monoclinic HfO2 (P21/c), Sc on Hf's site next to a vacancy of O, charge +2, spin 1/2, on the O site with 3 Hf at a mean 2.08 Å, about C1 symmetry, nucleus: Sc with 6 O at 2.04 to 2.17 Å, part of the defect, 2.17 Å from the atom with the most spin | HSE (remark: transition-metal guests' couplings missed their lab check) | principal ⁴⁵Sc hyperfine value (smallest in size) -9.05 MHz | principal ⁴⁵Sc hyperfine value (middle in size) -13.7 MHz | principal ⁴⁵Sc hyperfine value (largest in size) -14.7 MHz | core-polarization part of the isotropic ⁴⁵Sc hyperfine coupling 1.29 MHz
2H-AlN, Ca-for-Al substitution next to a Sc-for-Al substitution (Ca_Al–Sc_Al), charge +1, spin 1, about Cs symmetry, nucleus: Sc with 4 N at 2.02 to 2.08 Å, part of the defect, 4.7 Å from the atom with the most spin | HSE (remark: transition-metal guests' couplings missed their lab check) | principal ⁴⁵Sc hyperfine value (smallest in size) 0.08 MHz | principal ⁴⁵Sc hyperfine value (middle in size) -0.15 MHz | principal ⁴⁵Sc hyperfine value (largest in size) -0.34 MHz | core-polarization part of the isotropic ⁴⁵Sc hyperfine coupling -0.01 MHz
ZrHfO4 (Pc), Sc-for-Hf substitution next to a Sc-for-Hf substitution (Sc_Hf–Sc_Hf), polar orthorhombic phase, Hf and Zr in alternate (001) planes, charge -1, spin 1/2, about C1 symmetry, nucleus: Sc with 7 O at 2.06 to 2.30 Å, part of the defect, 2.25 Å from the atom with the most spin | HSE (remark: transition-metal guests' couplings missed their lab check; this charge is never the stable one) | principal ⁴⁵Sc hyperfine value (smallest in size) -10.3 MHz | principal ⁴⁵Sc hyperfine value (middle in size) -11.4 MHz | principal ⁴⁵Sc hyperfine value (largest in size) -11.9 MHz | core-polarization part of the isotropic ⁴⁵Sc hyperfine coupling 1.35 MHz